LDA gives ordered Hf0.5Zr0.5H2 [Fd-3m] (remark: doubtful: it includes the strain energy of another functional's geometry) a configurational energy (R-3m ordering taken as zero) of 2.963 meV/atom.
PBE gives HfZr2TiO8 [Cmm2] (+0.8% biaxial strain parallel to (001)) an energy relative to the unstrained structure of 1.410 meV/atom and an average in-plane stress (σ_xx + σ_yy)/2 (tensile > 0) of 2.520 GPa.
HSE06@PBE predicts that a nanosheet of Ga4Te2SeS (-2% uniaxial strain along the shortest lattice vector) has a theoretical E_g^dir of 2.176 eV.
GFN1-xTB (tight binding) predicts that SnSi3 [P-4m2] (-1% biaxial strain in the (110) plane) has an energy relative to the unstrained structure of 1.642 meV/atom and an average in-plane stress (σ_xx + σ_yy)/2 (tensile > 0) of -1.092 GPa.